r²SCAN+U shifted to the HSE06 gap gives U2(PO4)3 (space group No. 9) a calculated onset above band gap of 0.18 eV, an onset of direct absorption at 10 per μm of 4.37 eV, a direct absorption at 589 nm of 4.8 per μm and an efficiency of an ideal solar cell 0.5 μm thick by direct absorption of 12.7 %. DFT-HSE06 predicts that CuInAt4 (space group I-4) has a calculated band gap of 1.61 eV.